Within DFT-r2SCAN, tetragonal Mg4Co4Ge4H (space group P-42m) is found to have a formation energy from the elements of -0.13 eV per atom. orthorhombic TbCu3Te3 (space group Pnnm) was studied in DFT-r2SCAN, where its formation energy from the elements equals -0.64 eV per atom. wurtzite-stannite Cu2HgGeS4 (space group Pmn2_1) was studied in DFT-HSE06, where its formation energy from the elements equals -0.41 eV per atom. Within DFT-r2SCAN, YAP (YAlO3) is found to have a formation energy from the elements of -3.64 eV per atom. When YAlO3 (Pnma) is measured, the formation enthalpy is -1813.4 kJ/mol (perovskite, 298 K). Within DFT-r2SCAN, orthorhombic BaCu7Ga6 (space group Ibam) is found to have a formation energy from the elements of -0.27 eV per atom. cubic MgCu4In (space group F-43m) was studied in DFT-r2SCAN, where its formation energy from the elements equals -0.12 eV per atom. Within DFT-r2SCAN, RbVN2 (space group I-42d) is found to have a formation energy from the elements of -0.95 eV per atom. Within DFT-r2SCAN, monoclinic Ca3NdMn4O12 (space group Pm) is found to have a formation energy from the elements of -2.72 eV per atom.